First-principles data

compound  symmetry  case  functional  remark  result
L10 MnIr  No. 123  indium dissolved at low concentration  r2SCAN  it replaces Ir  dissolution energy at saturation 0.20 eV; volume change of the host lattice 8.1 Å³ per solute atom
GdVxAl1−xO3 (x = 0.875)  No. 62  random substitutional alloy  r²SCAN+U  -  formation energy from the elements -3.28 eV/atom
ordered MoSe0.5S1.5  No. 156  missing Mo atom, Wyckoff site 1b, x = 1/3, y = 2/3, z = 0.49  r²SCAN+rVV10 with HSE06 band edges  -  photoluminescence linewidth at 300 K for recombination of a conduction-band electron with the defect in charge state 0 0.16 eV
RuAs  Pnma  (101) surface, ending in As over As and 2 Ru  r2SCAN  -  E_surf 1.26 J/m2
CaxLa1−xVO3 (x = 0.75)  No. 62  random substitutional alloy  r²SCAN+U  -  volume per atom 11.1 A^3/atom
2H-AgGaO2(10-11) surface  No. 194  outermost layer a half-occupied layer of Ga, subsurface O  r2SCAN  -  E_surf 1.28 J/m2
RbIn3S5(101) surface  No. 10  outermost layer a half-occupied layer of Rb, subsurface Rb and S, from the bulk band edges  HSE06  -  electron affinity χ 2.86 eV
chalcopyrite In0.5Ga0.5P  -  interstitial H atom  DD-RSH-CAM  -  (+/-) CTL above the VBM 1.39 eV; (+/-) CTL below the CBM 0.64 eV
HoH2  Fm-3m  (100) surface, ending in Ho over 2 H and, on the other side, ending in 2 H over Ho  r2SCAN  -  average surface energy 1.95 J/m2; average tensile surface stress (τ_11 + τ_22)/2 0.0 N/m
MnScO3  P63cm  -  r²SCAN+U  -  formation energy from the elements -3.00 eV/atom
Au2O(SeO3)2  No. 32  Ni incorporated on the Au sublattice  r²SCAN+rVV10 with HSE06 band edges  -  unpaired-electron count n_unp at a net charge of 0 1; unpaired-electron count n_unp at a net charge of -1 0.00
Mg2CdTe3  No. 9  Te antisite on the Cd site  r²SCAN+rVV10 with HSE06 band edges  -  emission linewidth at 300 K for hole capture by the -1 charge state 0.50 eV